Mo1 O10 Ti1 V2 (space group P4)
functional: r²SCAN+U
volumetric swelling on lithium uptake: 4.8 %
average open-circuit voltage (OCV) for Li insertion: 3.13 V
decomposition energy after filling with lithium (negative if stable): 61 meV per atom
lithium atoms accommodated per host formula unit: 1
mean lithium binding energy at interstitial sites: 3.13 eV

CuAg3Au3Ga2 (space group P-62m)
functional: r2SCAN
incompressibility: 119 GPa

C12 Ti13 (space group R-3)
functional: r2SCAN
V/N: 11 Å³/atom

Mg4 O10 Ti3 (space group P-1)
functional: HSE06
calculated bandgap: 4.6 eV

La8 N1 O31 Ru1 Ta7 (01-1) (space group P1)
functional: r2SCAN
surface energy γ: 1.2 J/m^2

F8 H16 In5 O16 Tl3 (space group P-1)
functional: HSE06+D3
calculated bandgap: 3.3 eV

CaSnO3 (space group Pnma)
functional: HSE06
calculated minimum vertical gap between the valence and conduction bands: 4.32 eV
calculated E_gap with SO coupling: 4.23 eV
mass density: 5.57 g/cc
decomposition energy ΔEd (compound minus competing phases): -9 meV per atom
expt.: band gap = 4.4 eV (orthorhombic perovskite), density = 5.572 g/cm³ (perovskite type, X-ray cell volume)

Ca3 Fe1 Li1 O6 (space group R-3c)
functional: r2SCAN
modulus of rigidity (G): 72 GPa
Young's modulus of elasticity: 181 GPa

Mg3 Sb4 Sr3 (110) (space group I-43d)
functional: r2SCAN
ionization energy: 3.1 eV

Sn4 Y5 (space group Pnma)
functional: PBEsol
modulus of rigidity (G): 29 GPa
Young's modulus of elasticity: 75 GPa

O6 Sc1 Sr2 Ta1 (space group P2_1/c)
functional: PBE0
calculated minimum vertical gap between the valence and conduction bands: 5.94 eV
mass density: 6.33 g/cc
decomposition energy ΔEd (compound minus competing phases): -69 meV per atom

Pt1 Sc2 (112) (space group Pnma)
functional: r2SCAN
work function: 3.5 eV

LiCaCuZrF8 (space group I-4)
functional: HSE06
V/N: 12 Å³/atom

B1 Ir2 Zn2 (space group P4/mbm)
functional: PBEsol
formation energy per atom: -0.2 eV atom⁻¹

Be2SnSiAs4 (space group Pc), (110) surface
functional: r2SCAN
remark: may be polar
surface energy γ: 0.8 J/m^2

Cd15 Ge8 P32 Pd1 Si8 (101) (space group P-4)
functional: r2SCAN
surface energy γ: 0.8 J/m^2

In1 Li1 Mg2 O4 (space group I-4m2)
functional: r²SCAN+rVV10
formation energy per atom: -2.5 eV atom⁻¹

Mn1 O7 Re1 Sc1 (0001) (space group P-3)
functional: HSE06, as a correction to r²SCAN+U+rVV10
IP (HSE06): 9.09 eV
EA (HSE06, most stable surface): 5.14 eV

Na2SrTeI2 (space group I4/mmm)
functional: r²SCAN+rVV10
smallest energy separation to the next band among states near the valence band maximum: 0.00 eV
mh* along the lightest direction: 0.45 m₀
highest hole effective mass in any crystal direction: 40.7 m₀
magnitude of the exchange splitting of the valence band edge: 0.00 eV
energy separation between the highest and second-highest valence bands at the VBM k-point: 0.00 eV

2H-copper aluminum dioxide (space group P6_3/mmc), neutral vacant O site (VO), O-rich
functional: r2SCAN
defect formation energy: 6.1 eV

Cl6 Na3 Sc1 (space group P6_3/mcm)
functional: HSE06
calculated bandgap: 4.9 eV

Lu3 Nb1 O36 Ta12 (space group Pm)
functional: r2SCAN
incompressibility: 141 GPa

Be3 O4 Sr1 (space group P6_322)
functional: HSE06
calculated minimum vertical gap between the valence and conduction bands: 6.06 eV

Mo19N27 (space group P31m)
functional: r2SCAN
V/N: 10 Å³/atom

Ni2V2O7 (nickel(II) pyrovanadate) (space group P2_1/c)
functional: r²SCAN+U
remark: the magnetic order is undecided
maximum local magnetic moment: 1.69 Bohr magnetons
magnetisation μ0M: 0.00 T
ferromagnetic stabilization energy relative to the lowest competing magnetic order: -3 meV per magnetic atom

Al1 Au16 Be14 Ir10 Zn4 (space group I4/m)
functional: r2SCAN
formation energy per atom: -0.4 eV atom⁻¹

Hg1 Pd1 Zr1 (space group Pnma)
functional: r2SCAN
net spin moment: 0.0 Bohr magnetons per atom

BiGeSe2I (space group C2/m)
functional: r²SCAN+D4
incompressibility: 25 GPa

K1 Nb3 O9 Pd1 (001) (space group Pnc2)
functional: r2SCAN
remark: may be polar
surface energy γ: 0.8 J/m^2

TiTaC2 (space group P63/mmc)
functional: r2SCAN
formation energy per atom: -0.8 eV atom⁻¹

N1 Na1 Sn1 (space group P6_3mc)
functional: r²SCAN+rVV10
mass density: 4.96 g/cc
decomposition energy ΔEd (compound minus competing phases): 18 meV per atom
cohesive energy (E_coh): 3.33 eV atom⁻¹

Ag1 La3 Sb2 Te2 (010) (space group Cc)
functional: r²SCAN+rVV10
surface energy γ: 0.8 J/m^2